According to r2SCAN+rVV10, the reaction SiH3CH3(g) → SiH2CH3* + H* (dissociative adsorption) at two neighbouring top atoms (bare C and bare C) on otherwise H-covered 4H-SiC(000-1) (0.98 nm² cell) (remark: its electronic state is in doubt) has a d(Si–C) at the TS (bond formed) of 2.66 Å, a d(H–C) at the TS (bond formed) of 1.83 Å, a transition-state interatomic distance of the Si–H bond broken in the reaction of 1.59 Å and a lower bound on the imaginary vibrational wavenumber of the transition state of 451 1/cm.